First-principles data

- Ag5AlS4 (I-4), element: Ag, temperature: 600, vacancies: 0: PET-MAD corrected by r2SCAN, by classical dynamics (remark: from a line fitted to a curved Arrhenius plot) Ag diffusion activation energy Ea (pristine crystal, MD with a DFT-corrected MLIP) 0.66 eV
- body-centered cubic silver phosphate, element: Ag, temperature: 600, vacancies: 0: PET-MAD corrected by r2SCAN, by classical dynamics Ag diffusion activation energy Ea (pristine crystal, MD with a DFT-corrected MLIP) 1.71 eV